Simulation summary

a single Au adatom on bare TiN(111), ending in Ti was studied in transition-state theory on rev-vdW-DF2 (remark: the same calculation in r2SCAN+rVV10 missed its lab check on barriers; the program warned about an electronic state; only a scale, as the barrier is under 3 kT), where its per-path rate constant for hopping in the lowest-barrier direction at 400 °C equals 9.1e+10 s⁻¹.
the reaction CCCHCO* → CCHCC* + O* on Cu(111) was studied in harmonic transition-state theory on optB88-vdW//rev-vdW-DF2 (remark: the same calculation in rev-vdW-DF2 missed its lab check on barriers), where its log₁₀ of the forward rate constant k_f (s⁻¹) at 200 °C equals -7.0, its log₁₀ of the forward rate constant k_f (s⁻¹) at 300 °C equals -3.6, its log₁₀ of the forward rate constant k_f (s⁻¹) at 400 °C equals -1.2 and its log10 of the reverse rate constant in s⁻¹ at 300 °C, per site at unit coverages equals 6.0.
Methylsilane adsorbed on Ge(100)-(2×1), with one H on each dimer atom (1.28 nm² cell) was studied in r2SCAN+rVV10, where its minimum interatomic distance between Si of the adsorbed molecule and H of the substrate surface equals 2.96 Å.
Within ωB97X-D3(BJ), gaseous La(OMe) (name: methoxolanthanum) is found to have a Hirshfeld partial charge on lanthanum of 0.28 e and a Hirshfeld fragment charge of CH3O of -0.28 e.